First-principles data

Compound	Space group	System	Theory	Strain energy per atom [meV per atom]	Average of the two in-plane principal stresses (tension taken as positive) [GPa]
CsRbH$_2$	P4/mmm, no. 123	+1.2% biaxial strain in the (110) plane	DFT (PBEsol)	0.578	0.373
Ta$_3$Pb	I$\bar{4}$2m, no. 121	-1.5% biaxial strain in the (110) plane	SevenNet-l3i5 (machine-learned potential)	-2.257	-1.110